Computed values

rocksalt CsF, neutral F vacancy, q=0, unpaired electrons: 1
functional: r2SCAN meta-GGA
remark: not checked against measurements
energy of formation taking half the total energy of an isolated F<sub>2</sub> molecule as the reference: 6.25 eV

bixbyite Y<sub>2</sub>O<sub>3</sub>, neutral O vacancy, q=0
functional: HSE06 hybrid DFT
remark: this method missed its lab check
energy of formation taking half the total energy of an isolated O<sub>2</sub> molecule as the reference: 6.71 eV

NaH, Schottky pair, rock-salt
functional: RPA+ on HSE06's orbitals
formation energy for non-interacting defects with full formal charges: 1.96 eV

corundum Al<sub>2</sub>O<sub>3</sub>, neutral O vacancy, q=0
functional: CCSD(T) embedded in RPA+
remark: this method missed its lab check
energy of formation taking half the total energy of an isolated O<sub>2</sub> molecule as the reference: 7.75 eV